Computed values

When vanadium incorporated on the Si sublattice in beta-Si3N4 (defect conc. 1E20/cm3, q = -1, 2 unpaired e⁻, excl. free-carrier scattering) is calculated with PBEsol (partly with r2SCAN force constants) + T-matrix and Boltzmann transport (remark: the same calculation in r2SCAN missed its lab check on dopants that give free carriers; the defect's scattering is probably a little low; leaves out scattering by the defect's spin or reorientation; this method makes the pure crystal's conductivity far too high), the lattice thermal conductivity at 300 K (perpendicular to c) is 52.9 W/(m K) and the lattice thermal conductivity at 300 K (along c) is 97.2 W/(m K).
When O(C) in cubic diamond (C) (1E20 defects/cc, defect charge -2, free-carrier scattering off) is calculated with PBEsol (partly with r2SCAN force constants) + T-matrix and Boltzmann transport (remark: the same calculation in r2SCAN missed its lab check on dopants that give free carriers; from a small supercell, whose images affect the defect strongly), the lattice thermal conductivity at 300 K (free paths limited by boundaries to 20 nm) is 62.5 W/(m K), the lattice thermal conductivity at 300 K (free paths limited by boundaries to 100 nm) is 161 W/(m K) and the lattice thermal conductivity at 300 K (free paths limited by boundaries to 1000 nm) is 313 W/(m K).
When Ge on Sb's site in zinc-blende GaSb (F-43m) (charge -1, no free-carrier scattering) is calculated with r2SCAN + T-matrix and Boltzmann transport (remark: this method missed its lab check on dopants that give free carriers; the defect's scattering is probably a little low), the lattice thermal conductivity at 300 K (1e17 defects/cm³) is 36.2 W/(m K), the lattice thermal conductivity at 300 K (1e18 defects/cm³) is 36.2 W/(m K), the lattice thermal conductivity at 300 K (1e19 defects/cm³) is 35.6 W/(m K), the lattice thermal conductivity at 300 K (1e20 defects/cm³) is 31.2 W/(m K) and the lattice thermal conductivity at 300 K (1e21 defects/cm³) is 17.5 W/(m K).
We ran HSE06 (partly with r2SCAN force constants) + T-matrix and Boltzmann transport on Zr(In) in bixbyite In2O3 (In site with C2 symmetry, charge state +1, free-carrier scattering neglected, defect concentration 1 × 10²⁰ cm⁻³) (remark: the same calculation in r2SCAN missed its lab check on dopants that give free carriers) and found that its lattice thermal conductivity at 300 K (with only the defect's mass change) is 12.7 W/(m K).